Relaxed structures from a DFT study of Si on In's site at the P core of the perfect 60° dislocation in InP (F-43m)

They can include metastable forms and reference structures, such as a clean host or a free molecule. Learned potentials proposed many of the starting structures, and made any amorphous part.

The defect in the dipole's cell (In287P288Si, charge +2), relaxed in r2SCAN:
576
Lattice="19.6787 -20.5315 -0.9592 23.5939 20.5315 0.4259 0 0 16.707" pbc="T T T"
P 23.933 -3.85 -0.067
In 19.056 -2.975 -0.077
In 26.347 -2.993 -0.06
P 16.711 -3.885 0.032
P 21.715 -7.255 0.121
P 29.094 -7.197 0.135
In 24.124 -6.412 0.087
P 31.579 -3.573 0.09
P 21.503 -17.528 0.21
In 23.957 -16.652 0.198
P 24.133 -14.089 0.222
In 26.584 -13.267 0.226
P 26.646 -10.68 0.19
In 21.782 -9.817 0.199
In 29.081 -9.811 0.215
In 16.92 -6.423 0.207
In 31.522 -6.231 0.191
P 11.408 -0.591 0.236
In 16.8 -16.679 0.271
P 16.948 -14.125 0.34
In 19.343 -13.24 0.263
P 19.381 -10.683 0.262
In 14.632 -9.854 0.399
P 14.562 -7.323 0.405
In 34.207 -2.895 0.408
P 12.249 -10.709 0.536
In 12.036 -3.03 0.526
P 42.133 -0.461 0.586
In 37.464 0.439 0.618
In 9.811 -6.572 0.702
P 34.994 -0.414 0.697
P 7.417 -7.324 0.763
P 37.995 2.961 0.772
In 5.422 -2.922 0.944
In 33.447 4.067 0.944
In 35.857 7.304 0.89
P 9.72 -4.042 1.025
P 33.441 6.574 1.006
P 5.987 -0.428 1.131
In 8.498 0.321 1.141
In 1.304 0.475 1.105
P 31.089 3.187 1.074
In 31.022 10.683 1.11
P 9.196 2.825 1.21
In 28.66 7.358 1.18
P 28.624 9.886 1.211
In 11.78 3.581 1.283
P 11.767 6.23 1.256
P 26.313 6.425 1.306
In 14.183 7.197 1.32
P 14.209 9.815 1.256
P 21.493 9.814 1.343
In 16.646 10.667 1.325
In 23.89 10.695 1.31
P 16.733 13.253 1.327
In 26.362 14.157 1.301
P 16.852 2.951 1.442
In 26.448 3.878 1.36
P 19.115 6.386 1.382
In 21.52 7.251 1.371
P 23.97 13.255 1.351
In 19.179 14.093 1.368
P 19.414 16.657 1.436
P 26.613 16.705 1.426
In 21.871 17.547 1.439
P 14.909 -0.564 1.461
P 24.107 2.958 1.47
In 19.263 3.822 1.472
In 17.257 0.404 1.625
P 22.158 -0.465 1.719
P 29.32 -0.424 1.711
In 24.526 0.424 1.708
P 20.277 -3.849 2.036
In 22.665 -2.992 1.996
In 31.419 0.858 2.022
P 27.681 -3.808 2.066
In 15.521 -3.004 2.103
In 30.123 -2.9 2.116
P 25.378 -7.25 2.188
In 20.496 -6.4 2.204
In 27.802 -6.387 2.206
In 20.344 -16.654 2.306
P 20.52 -14.098 2.348
In 22.937 -13.231 2.312
P 22.992 -10.666 2.289
P 30.279 -10.736 2.316
In 25.417 -9.825 2.271
P 18.115 -7.275 2.298
P 32.735 -7.168 2.303
P 17.927 -17.567 2.352
In 15.805 -13.236 2.44
In 18.195 -9.824 2.356
P 15.811 -10.696 2.478
In 13.388 -6.5 2.511
In 35.208 -6.392 2.452
P 13.244 -3.978 2.52
P 35.399 -3.812 2.505
In 11.055 -9.926 2.64
In 37.916 -2.992 2.568
P 11.037 -7.413 2.716
P 38.559 -0.481 2.7
In 41.008 0.435 2.68
In 34.043 0.682 2.828
In 6.348 -6.41 2.874
In 36.945 3.926 2.874
P 6.627 -3.824 3
Si 8.819 -3.236 2.963
P 34.554 3.165 3.012
P 37.01 6.454 2.968
In 32.258 7.372 3.11
P 9.398 -0.978 3.216
P 2.433 -0.416 3.194
In 4.889 0.484 3.232
P 5.458 3.001 3.248
In 29.915 4.049 3.174
P 32.222 9.888 3.182
In 7.972 3.78 3.269
P 8.103 6.363 3.278
P 29.867 6.559 3.254
In 10.567 7.175 3.328
In 13.006 10.738 3.329
In 27.467 10.755 3.311
In 13.507 0.228 3.41
P 13.124 2.808 3.393
P 15.446 6.353 3.423
In 25.12 7.292 3.397
P 17.864 9.804 3.418
P 25.089 9.849 3.389
In 20.284 10.665 3.431
P 27.533 13.308 3.375
In 22.789 14.115 3.443
P 27.645 3.009 3.453
In 15.545 3.765 3.5
In 22.898 3.844 3.545
P 22.741 6.401 3.461
In 17.87 7.226 3.46
P 20.373 13.233 3.453
P 23.029 16.674 3.521
In 25.443 17.599 3.496
P 20.516 2.967 3.579
P 18.534 -0.459 3.754
P 25.757 -0.475 3.831
In 20.912 0.424 3.771
In 28.076 0.495 3.762
P 23.931 -3.851 4.111
In 19.052 -2.973 4.107
In 26.346 -2.994 4.118
P 16.705 -3.879 4.219
P 21.714 -7.256 4.3
P 29.095 -7.197 4.312
In 24.123 -6.412 4.265
P 31.579 -3.573 4.267
P 11.313 -0.714 4.321
P 21.503 -17.528 4.39
In 23.958 -16.651 4.382
P 24.133 -14.088 4.401
In 26.584 -13.268 4.402
In 19.343 -13.239 4.443
P 19.38 -10.683 4.442
P 26.646 -10.681 4.366
In 21.781 -9.817 4.377
In 29.081 -9.811 4.391
In 16.919 -6.418 4.386
In 31.522 -6.231 4.367
In 16.8 -16.679 4.451
P 16.947 -14.124 4.52
In 14.63 -9.855 4.579
P 14.562 -7.323 4.593
In 12.055 -3.123 4.601
In 34.207 -2.895 4.586
P 12.245 -10.705 4.72
In 9.812 -6.632 4.787
P 9.721 -4.1 4.811
P 42.132 -0.46 4.764
In 37.465 0.439 4.796
P 34.996 -0.414 4.875
P 7.408 -7.336 4.953
P 37.995 2.962 4.951
In 5.427 -2.904 5.097
In 33.447 4.067 5.122
In 35.857 7.307 5.074
P 33.441 6.574 5.184
P 6.045 -0.422 5.314
In 8.595 0.326 5.319
In 1.304 0.475 5.287
P 9.211 2.846 5.339
P 31.089 3.187 5.251
In 31.014 10.673 5.285
P 11.771 6.241 5.43
In 28.657 7.352 5.354
P 14.211 9.818 5.431
P 28.617 9.879 5.387
In 11.791 3.6 5.453
In 26.447 3.875 5.535
P 26.31 6.422 5.481
In 14.188 7.202 5.495
In 21.519 7.25 5.545
P 21.494 9.814 5.517
In 16.647 10.669 5.5
In 23.891 10.697 5.482
P 16.734 13.254 5.503
P 23.973 13.257 5.519
In 19.18 14.094 5.543
In 26.365 14.161 5.473
P 26.617 16.711 5.544
P 14.882 -0.558 5.628
P 16.85 2.949 5.618
P 24.105 2.956 5.645
In 19.261 3.82 5.648
P 19.115 6.385 5.557
P 19.414 16.658 5.613
In 21.872 17.548 5.617
In 17.239 0.399 5.79
P 22.156 -0.467 5.893
P 29.319 -0.424 5.888
In 24.523 0.423 5.884
P 20.275 -3.85 6.215
P 27.68 -3.808 6.243
In 22.663 -2.993 6.174
In 31.418 0.858 6.196
In 15.464 -3.005 6.272
In 30.123 -2.9 6.293
In 25.418 -9.825 6.447
P 25.378 -7.25 6.366
In 20.493 -6.401 6.382
In 27.802 -6.387 6.383
P 17.927 -17.567 6.532
In 20.345 -16.655 6.486
P 20.52 -14.098 6.527
In 22.937 -13.23 6.49
P 22.992 -10.666 6.467
P 30.281 -10.734 6.491
In 18.192 -9.822 6.535
P 18.111 -7.273 6.477
P 32.736 -7.167 6.479
In 15.805 -13.234 6.619
In 35.209 -6.391 6.629
P 15.809 -10.695 6.66
In 13.365 -6.49 6.687
P 13.175 -3.969 6.689
P 35.4 -3.811 6.682
In 37.917 -2.992 6.746
In 11.04 -9.885 6.811
P 10.999 -7.364 6.876
P 38.559 -0.48 6.879
In 41.008 0.435 6.859
In 34.042 0.682 7.004
In 6.283 -6.449 7.062
In 8.765 -3.164 7.067
In 36.944 3.926 7.053
P 37.01 6.455 7.148
P 6.381 -3.914 7.177
P 34.553 3.165 7.189
In 32.258 7.376 7.287
P 2.45 -0.422 7.364
In 4.91 0.473 7.404
P 5.47 2.995 7.424
In 7.986 3.767 7.434
In 29.914 4.05 7.351
P 8.108 6.355 7.447
P 29.867 6.56 7.429
P 32.218 9.892 7.359
P 9.531 -0.742 7.46
In 10.568 7.178 7.505
In 13.008 10.739 7.505
In 27.442 10.723 7.49
In 13.571 0.269 7.623
P 13.137 2.841 7.567
P 27.645 3.008 7.629
P 15.453 6.369 7.6
P 22.733 6.391 7.637
In 17.877 7.234 7.636
In 25.111 7.277 7.574
P 17.868 9.81 7.594
P 25.067 9.828 7.566
In 20.288 10.668 7.606
P 20.378 13.235 7.627
P 27.483 13.262 7.553
In 22.794 14.117 7.615
In 15.555 3.786 7.676
In 22.893 3.836 7.721
P 23.049 16.673 7.686
In 25.477 17.591 7.652
P 20.512 2.961 7.754
P 18.524 -0.459 7.924
In 20.905 0.418 7.943
In 28.076 0.494 7.938
P 25.757 -0.476 8.006
P 23.93 -3.852 8.289
In 19.031 -2.975 8.275
In 26.344 -2.995 8.295
In 24.122 -6.414 8.443
P 16.679 -3.876 8.382
P 31.581 -3.573 8.444
P 26.649 -10.684 8.54
P 21.712 -7.255 8.478
P 29.096 -7.196 8.488
In 31.524 -6.23 8.544
P 21.512 -17.534 8.564
In 16.799 -16.677 8.629
In 23.967 -16.655 8.557
P 24.137 -14.091 8.575
In 26.588 -13.271 8.573
In 19.342 -13.238 8.621
P 19.378 -10.681 8.62
In 21.78 -9.816 8.555
In 29.083 -9.81 8.567
In 16.904 -6.415 8.56
P 11.425 -0.632 8.584
P 16.946 -14.122 8.699
In 14.621 -9.846 8.756
P 14.545 -7.313 8.769
In 12.057 -3.079 8.819
In 34.21 -2.895 8.763
P 12.233 -10.688 8.888
P 42.14 -0.463 8.937
In 9.823 -6.615 9.006
In 37.463 0.441 8.974
P 7.413 -7.335 9.127
P 9.796 -4.126 9.136
P 34.994 -0.412 9.052
P 37.993 2.965 9.131
In 35.851 7.322 9.245
In 5.369 -2.928 9.291
In 33.446 4.069 9.298
P 31.089 3.187 9.427
P 33.439 6.576 9.36
P 6.042 -0.444 9.492
In 8.566 0.388 9.516
In 1.315 0.466 9.458
P 9.212 2.893 9.54
In 28.657 7.349 9.532
In 31.013 10.679 9.465
In 11.795 3.611 9.63
P 11.775 6.252 9.607
P 14.213 9.824 9.609
P 28.617 9.874 9.564
In 26.446 3.872 9.712
P 19.115 6.387 9.734
P 26.309 6.418 9.658
In 14.19 7.21 9.672
In 21.519 7.249 9.723
P 21.488 9.811 9.695
In 16.65 10.672 9.676
In 23.884 10.691 9.661
P 23.957 13.249 9.7
P 16.736 13.257 9.679
In 19.183 14.094 9.718
In 26.348 14.152 9.655
P 26.562 16.702 9.748
P 14.92 -0.55 9.825
P 16.855 2.956 9.795
P 24.104 2.953 9.822
In 19.265 3.823 9.825
P 19.423 16.657 9.785
In 21.885 17.545 9.784
In 17.267 0.409 9.979
P 22.153 -0.468 10.067
P 29.32 -0.424 10.064
In 24.521 0.419 10.059
In 22.653 -2.995 10.347
P 20.262 -3.848 10.386
P 27.681 -3.809 10.419
In 31.418 0.859 10.374
P 25.38 -7.254 10.541
In 15.493 -3 10.466
In 30.124 -2.9 10.469
P 22.994 -10.668 10.642
In 25.421 -9.83 10.624
In 20.486 -6.4 10.557
In 27.803 -6.388 10.559
P 17.931 -17.571 10.705
In 20.349 -16.66 10.657
P 20.523 -14.102 10.7
In 22.941 -13.232 10.664
P 30.282 -10.728 10.67
In 18.186 -9.818 10.71
P 18.102 -7.268 10.651
P 32.739 -7.164 10.656
In 15.8 -13.227 10.796
P 15.801 -10.686 10.837
In 35.212 -6.39 10.806
In 13.361 -6.475 10.873
P 13.209 -3.954 10.89
P 35.406 -3.81 10.858
In 37.928 -2.994 10.921
In 11.046 -9.9 11.003
In 41.011 0.43 11.03
P 11.011 -7.389 11.081
P 38.562 -0.482 11.052
In 6.283 -6.447 11.229
In 34.043 0.684 11.183
In 36.94 3.938 11.229
In 8.783 -3.177 11.289
P 37.002 6.469 11.324
P 6.386 -3.913 11.358
P 34.552 3.168 11.366
P 2.446 -0.426 11.544
In 29.914 4.048 11.528
In 32.256 7.375 11.464
P 32.219 9.888 11.536
P 9.529 -0.736 11.633
In 4.909 0.468 11.574
P 5.474 2.993 11.601
In 7.984 3.796 11.625
P 8.106 6.376 11.632
P 29.866 6.557 11.607
P 13.138 2.847 11.743
In 10.571 7.185 11.683
P 25.067 9.827 11.744
In 13.01 10.743 11.682
In 27.442 10.722 11.665
P 27.483 13.261 11.729
In 13.566 0.277 11.788
P 27.644 3.007 11.806
P 15.453 6.37 11.777
P 22.733 6.391 11.814
In 17.876 7.234 11.814
In 25.112 7.275 11.751
P 17.865 9.81 11.772
In 20.285 10.666 11.785
P 20.371 13.232 11.806
In 22.786 14.112 11.796
P 20.513 2.962 11.932
In 15.557 3.787 11.852
In 22.895 3.836 11.899
P 23.025 16.67 11.874
In 25.443 17.591 11.85
P 18.537 -0.458 12.11
In 20.916 0.42 12.125
In 28.075 0.493 12.115
P 25.755 -0.476 12.183
P 23.929 -3.852 12.459
In 19.041 -2.975 12.46
In 26.344 -2.995 12.469
P 21.713 -7.256 12.649
In 24.122 -6.414 12.616
P 16.688 -3.873 12.581
P 31.581 -3.572 12.62
P 21.51 -17.535 12.741
In 23.965 -16.653 12.729
P 26.648 -10.683 12.722
In 21.781 -9.817 12.727
In 29.083 -9.811 12.746
P 29.096 -7.197 12.666
In 16.905 -6.413 12.742
In 31.524 -6.23 12.721
In 16.801 -16.68 12.799
P 24.137 -14.09 12.753
In 26.588 -13.271 12.762
In 19.343 -13.24 12.791
P 19.379 -10.683 12.79
P 11.421 -0.624 12.758
P 16.948 -14.125 12.869
In 14.619 -9.836 12.938
In 34.21 -2.895 12.937
P 14.543 -7.302 12.955
In 12.056 -3.074 13.004
P 12.234 -10.683 13.087
P 42.134 -0.463 13.115
In 37.466 0.44 13.146
In 9.826 -6.603 13.19
P 34.997 -0.413 13.227
P 7.416 -7.333 13.297
P 37.995 2.963 13.299
P 9.796 -4.115 13.389
In 35.851 7.326 13.432
In 5.369 -2.931 13.461
In 33.447 4.071 13.477
P 33.44 6.579 13.538
In 1.305 0.467 13.631
P 31.089 3.191 13.606
In 31.015 10.681 13.638
P 6.034 -0.445 13.669
In 8.553 0.395 13.676
P 9.209 2.895 13.722
In 28.658 7.35 13.709
P 28.619 9.876 13.74
In 11.793 3.61 13.808
P 11.774 6.252 13.785
P 26.31 6.42 13.836
In 14.189 7.21 13.849
P 14.213 9.824 13.786
In 23.884 10.69 13.838
In 26.347 14.151 13.828
In 26.448 3.874 13.889
P 19.114 6.386 13.912
In 21.519 7.248 13.9
P 21.488 9.811 13.873
In 16.649 10.672 13.855
P 23.957 13.249 13.878
P 16.735 13.256 13.858
In 19.182 14.094 13.899
P 26.562 16.701 13.93
P 14.917 -0.552 13.994
P 16.854 2.953 13.973
P 24.105 2.955 14
In 19.264 3.822 14.002
P 19.422 16.657 13.97
In 21.883 17.544 13.977
P 22.158 -0.467 14.249
P 29.319 -0.423 14.241
In 17.266 0.406 14.157
In 24.526 0.422 14.238
In 22.666 -2.993 14.524
In 31.419 0.86 14.548
P 20.279 -3.85 14.562
P 27.68 -3.808 14.595
In 30.123 -2.899 14.645
P 25.378 -7.249 14.717
In 20.494 -6.402 14.732
In 27.802 -6.386 14.736
In 15.474 -2.998 14.655
In 20.345 -16.656 14.831
In 22.938 -13.23 14.84
P 22.992 -10.666 14.818
P 30.28 -10.735 14.848
In 25.418 -9.825 14.8
P 18.113 -7.275 14.823
P 32.736 -7.168 14.834
P 17.928 -17.568 14.881
P 20.52 -14.099 14.875
In 18.194 -9.824 14.884
In 15.806 -13.235 14.968
P 15.811 -10.696 15.005
In 35.208 -6.392 14.983
P 35.399 -3.811 15.035
In 13.359 -6.457 15.058
P 13.175 -3.935 15.104
In 37.917 -2.992 15.098
In 11.041 -9.869 15.195
P 38.559 -0.481 15.229
In 41.008 0.434 15.209
P 10.999 -7.347 15.289
In 6.284 -6.45 15.395
In 34.042 0.681 15.357
In 36.945 3.924 15.402
P 6.385 -3.915 15.536
In 8.765 -3.149 15.522
P 34.554 3.164 15.541
P 37.011 6.452 15.495
In 32.26 7.38 15.642
P 2.432 -0.422 15.721
In 4.883 0.479 15.733
In 29.915 4.054 15.707
P 32.221 9.896 15.713
P 9.526 -0.721 15.794
P 5.466 2.995 15.778
In 7.984 3.768 15.819
P 8.106 6.355 15.817
P 29.869 6.564 15.786
In 27.445 10.723 15.84
P 13.135 2.843 15.921
In 10.568 7.176 15.863
In 25.112 7.278 15.927
P 17.867 9.81 15.949
P 25.069 9.829 15.921
In 13.007 10.738 15.861
P 27.485 13.263 15.905
In 13.566 0.273 15.956
P 27.646 3.011 15.984
In 15.554 3.786 16.03
P 15.452 6.369 15.954
P 22.734 6.392 15.992
In 17.876 7.234 15.991
In 20.287 10.667 15.963
P 20.376 13.234 15.985
In 22.792 14.115 15.977
In 25.473 17.587 16.046
P 20.513 2.963 16.11
In 22.895 3.837 16.076
P 23.046 16.672 16.061
P 18.536 -0.46 16.288
In 20.915 0.421 16.303
In 28.078 0.497 16.293
P 25.759 -0.474 16.361
